## trigonal tungsten hemicarbide (space group P-31m, trigonal), vacancy-mediated zinc diffusion, at a W lattice site with a paired W vacancy, rich limits bounded by the pure elements or by spontaneously forming vacancies, no competing compounds included
PBEsol on r2SCAN geometries results
remark: the same calculation in r2SCAN missed its lab check; diffusion in real samples may be far faster
activation energy of diffusion with equilibrium vacancies (W-rich): 4.57 eV
activation energy of diffusion with equilibrium vacancies (C-rich): 4.47 eV

## cubic ruthenium monosilicide (space group Pm-3m, cubic), vacancy-mediated gallium diffusion, at a Si lattice site with a paired Si vacancy, rich limits bounded by the pure elements or by spontaneously forming vacancies, no competing compounds included
RPBE on r2SCAN geometries results
remark: the same calculation in r2SCAN missed its lab check; may not be converged with the cell's size; diffusion in real samples may be far faster
activation energy of diffusion with equilibrium vacancies (Ru-rich): 1.75 eV
activation energy of diffusion with equilibrium vacancies (Si-rich): 2.22 eV

## tetragonal Ru2Al3 (space group I4/mmm, tetragonal), vacancy-mediated copper diffusion, at an Al lattice site with a paired Al vacancy, rich limits bounded by the pure elements or by spontaneously forming vacancies, no competing compounds included
RPBE on r2SCAN geometries results
remark: the same calculation in r2SCAN missed its lab check; an upper bound; diffusion in real samples may be far faster
activation energy of diffusion with equilibrium vacancies (Ru-rich): 2.55 eV
activation energy of diffusion with equilibrium vacancies (Al-rich): 3.67 eV

## hexagonal vanadium(III) nitride (space group P-6m2, hexagonal), vacancy-mediated molybdenum diffusion, at a V lattice site with a paired V vacancy, rich limits bounded by the pure elements or by spontaneously forming vacancies, no competing compounds included
PBEsol on r2SCAN geometries results
remark: the same calculation in r2SCAN missed its lab check; diffusion in real samples may be far faster
activation energy of diffusion with equilibrium vacancies (V-rich): 7.43 eV
activation energy of diffusion with equilibrium vacancies (N-rich): 4.67 eV